Calculated properties

Calculations on trigonal YAlN2 (No. 156) with LDA yield a mh* (harmonic average over directions) of 1.744 m₀.

With TASK, we obtain for trigonal HfSiC2 (No. 156) ((0001) in-plane biaxial strain of +1.6%, no out-of-plane cell relaxation) a mh* (harmonic average over directions) of 2.091 m₀.

With GGA-PBEsol, we obtain for tetragonal SnZrSe4 (No. 82) (remark: doubtful) a mh* (harmonic average over directions) of 0.648 m₀.

Calculations on tetragonal InAl2N3 (No. 119) (-3% isotropic strain within the (001) plane) with GGA-PBEsol (remark: doubtful) yield a mh* (harmonic average over directions) of 0.505 m₀.